Ba2CuO3 (space group No. 71), (001) biaxial strain, ε∥ = +1.5%, ε⊥ = 0 by DFT (PBEsol) (remark: without LO-TO splitting) => highest phonon wavenumber at q = 0 (without LO–TO splitting) 470 cm-1